Calculated properties

PBEsol run on polar orthorhombic (Pca21) ZrO2 with Sb on 12.5% of the cation sites and compensating vacancies on 3.12% of the O sites, σ = 0, Zr28Sb4O62 SQS (one configuration), homogeneous P reversal through P4_2/nmc (remark: the same calculation in r2SCAN+rVV10 missed its lab check; probably an upper bound; real films switch at far lower fields) finished: intrinsic switching field from the maximum slope of the energy path, forward = 10.8 MV/cm, intrinsic coercive field for backward switching, from the steepest slope of the energy path = 4.4 MV/cm
rev-vdW-DF2 run on MoH2 on a tetragonal MoSi2(110) surface terminated by both Mo and Si atoms (remark: this method missed its lab check) finished: ΔEf vs. Mo(s) and H2(g) = 0.35 eV
r2SCAN + T-matrix and Boltzmann transport run on alpha-GaN, Si dopant on a N site, -1 charge state, excluding phonon scattering by free carriers, isotropic average (remark: this method missed its lab check on dopants that give free carriers; the defect's scattering is probably a little low; the change in the bonds probably reaches beyond the atoms calculated) finished: critical defect concentration for a 10% drop in κL at room temperature = 8.5e+18 cm^-3, critical defect concentration for a 50% drop in κL at room temperature = 1.3e+20 cm^-3
PBE0-D3(BJ)//ωB97X-D3(BJ) run on cleavage of the TiCl–I bond in gas-phase TiClI (remark: not checked against measurements) finished: BDE at 0 K = 3.56 eV
ωB97M-V//ωB97X-D3(BJ) run on gaseous WEtCl5, name: pentachloro(ethyl)tungsten (remark: not checked against measurements; far from the other functionals) finished: adiabatic electron affinity = 3.97 eV, E(neutral) − E(anion) at the anion's equilibrium geometry = 4.22 eV
PBEsol run on zinc-blende AlP (F-43m, No. 216), interstitial O atom, in the q = -2 charge state finished: isotropic on-site force constant of O = 10.5 eV/Å²
r2SCAN on HSE06 geometries run on InGaZnO4 (P2/m, No. 10), Pt dopant on a Ga site, Ga and Zn ordered in rows, charge +2, spin 1/2, about C1 symmetry, nucleus: In with 6 O at 2.13 to 2.25 Å, 3.68 Å from the atom with the most spin (remark: the sign means little, as η is near 1) finished: e²Qq/h of ¹¹⁵In = 149 MHz
B2GP-PLYP-D3(BJ)//ωB97X-D3(BJ) run on the gas-phase dissociative electron attachment e⁻ + AlMe(NEt2) → Al(NEt2) + CH3⁻ (remark: not checked against measurements) finished: 0 K thermochemical threshold energy = 1.70 eV
r2SCAN + T-matrix and Boltzmann transport run on 3C-SiC (F-43m), B on Si's site, charge -1, no free-carrier scattering, 1e20 defects/cm³ (remark: this method missed its lab check on dopants that give free carriers; the defect's scattering is probably a little low) finished: average phonon-defect scattering rate at 2 THz = 0.027 ns⁻¹, average phonon-defect scattering rate at 3 THz = 0.14 ns⁻¹, average phonon-defect scattering rate at 4 THz = 0.44 ns⁻¹, average phonon-defect scattering rate at 6 THz = 2.3 ns⁻¹, average phonon-defect scattering rate at 8 THz = 11 ns⁻¹, average phonon-defect scattering rate at 12 THz = 79 ns⁻¹
RPBE on rescaled r2SCAN geometries run on TaC (Fm-3m, No. 225), interstitial O atom, preferred site, O with 1 C nearest neighbors, H2O as O source and H2 as by-product (remark: not checked against measurements) finished: solution energy without ZPE correction = 4.87 eV, ΔE_sol (with r2SCAN ZPE correction) = 4.69 eV
RPBE run on the Σ31 (7-32)[11-2] symmetric tilt grain boundary in CsCl-type RuAl (remark: not checked against measurements) finished: work of separation, W_sep = 3.20 J m⁻²
DD-PBE0 on HSE06 geometries run on α-quartz SiO2 (P3221), Ir on Si's site, charge 0, spin 3/2, about C1 symmetry, nucleus: Si with 4 O at 1.61 to 1.62 Å, 3.18 Å from the atom with the most spin (remark: the isotropic part lacks core polarization) finished: ²⁹Si isotropic hyperfine coupling constant = -1.90 MHz, ²⁹Si dipolar hyperfine coupling T (A∥ = a_iso + 2T) = -0.74 MHz
ωB97M-V//ωB97X-D3(BJ) run on gas-phase ion-pair formation e⁻ + B(allyl)Me2 → BMe2⁺ + allyl⁻ + e⁻ (remark: not checked against measurements) finished: 0 K thermochemical threshold energy = 9.17 eV
binary-encounter-Bethe (BEB) theory on Hartree-Fock orbitals with an ωB97M-V threshold run on gaseous GaOCl, name: chlorooxogallium (remark: not checked against measurements) finished: Maxwellian-averaged ionization rate coefficient at an electron temperature of 2 eV = 1.7e-16 m³/s, Maxwellian-averaged ionization rate coefficient at an electron temperature of 3 eV = 1.4e-15 m³/s, Maxwellian-averaged ionization rate coefficient at an electron temperature of 5 eV = 9.5e-15 m³/s, Maxwellian-averaged ionization rate coefficient at an electron temperature of 10 eV = 5e-14 m³/s
B2GP-PLYP-D3(BJ)//ωB97X-D3(BJ) run on fragmentation of gaseous Ir(PF3)2 into Ir(PF3) and PF3⁻ upon electron capture (remark: not checked against measurements) finished: 0 K thermochemical threshold energy = 1.98 eV
r2SCAN+rVV10 run on RuCp2 adsorbed on fluorinated anatase TiO2(101), with 5.2 terminal F and 5.2 bridging F per nm², not dissociated, surface concentration 0.86E14 cm-2 (remark: not checked against measurements; the gap nearly closes, so it's sensitive to the cell and method) finished: adsorption energy (negative if bound) = -0.92 eV